[r2SCAN] IrPdGe (space group P4/nmm), neutral Ge-on-Pd antisite, 24-atom cell, from the pure elements (remark: doubtful: the cell's symmetry or starting geometry may have kept it from a lower structure): formation enthalpy = -0.1 eV
[SCAN] CdO, (110)-oriented slab, about 14 Å thick, with Mg for the outermost Cd: calculated Eg (direct) = 0.698 eV
[PBE] orthorhombic FeS (space group Pnma), (001) surface, 5.6 Å film (remark: doubtful): calculated band gap = 0.0 eV [experimental value: bulk FeS (phase not stated): band gap = 0.1 eV]
[MACE-MPA-0 (machine-learned potential)] GdYPt2Bi2 (space group R3m), Lu substituting for Y, 1 in 4: substitution energy E_sub = 0.1 eV
[r2SCAN] orthorhombic Zr3TiN2 (space group Amm2), Vac_N⁰ center (next to 2 Ti and 4 Zr), 24-atom cell, from the pure elements (remark: doubtful: it includes the strain energy of another functional's geometry): formation enthalpy = 4.3 eV
[PBEsol] RhCuAl2 (space group P4/mmm): near-Fermi-level density of states (DOS, window half-width ≈ 0.2 eV) = 0.297 states/eV per atom, Fermi velocity averaged over the Fermi surface = 7.134 10⁵ m/s
[RPBE] orthorhombic IrNiSi2 (space group Pmn21), (100) surface, 7.0 Å film: near-Fermi-level density of states (DOS, window half-width ≈ 0.2 eV) = 0.512 states/eV per atom
[optB88-vdW] monoclinic In2SeS (space group Cm), nanosheet, 1 layer: ionisation energy = 6.3 eV
[PBEsol] Cd2Zn2Se2TeS (space group P3m1), neutral Cd-on-Te antisite, 32-atom cell, from the pure elements: formation enthalpy = 3.0 eV
[revPBE] trigonal InGaAlAs3 (space group P3m1), (11-20) surface, 6.2 Å film: E_surf = 0.5 J/m²
[PBEsol] tetragonal Na4Ag4SeSTe2 (space group I4mm), Vac_Te⁰ center, 24-atom cell: calculated widest gap in the density of states around EF = 0.525 eV, calculated occupied-unoccupied gap = 0.525 eV
[HSE03] orthorhombic AlH3 (space group Pnnm), (010) surface, 3.7 Å film: electron affinity = 2.7 eV